Simulation summary

| Crystal | Space group | Case | Functional | Result | measured |
|---|---|---|---|---|---|
| hexagonal YAgAl | No. 189 | on the lattice of YCuAl | OFR2 | average DOS within approximately ±0.2 eV of the Fermi level 0.435 states/eV per atom | - |
| tetragonal Y$_{2}$IrSi$_{2}$ | No. 127 | - | r2SCAN+rVV10 | average DOS within approximately ±0.2 eV of the Fermi level 0.468 states/eV per atom | - |
| tetragonal HfTiZn | No. 129 | - | r2SCAN+SOC | average DOS within approximately ±0.2 eV of the Fermi level 0.810 states/eV per atom | - |
| 1T-manganese diselenide | - | +0.75% biaxial strain in the (0001) plane | r2SCAN+rVV10 | average DOS within approximately ±0.2 eV of the Fermi level 0.271 states/eV per atom; average electron speed at the Fermi level 4.548 10⁵ m/s; spin polarisation of the electronic states near the Fermi level 78.83 %; largest local spin magnetic moment μ$_{spin}$ 3.462 Bohr magnetons; strain-induced change in total energy 0.785 meV per atom; half-trace of the in-plane stress tensor (compression negative) 0.788 GPa | unstrained MnSe2 (pyrite, Pa-3): ordered moment = 5 μB (for Mn) |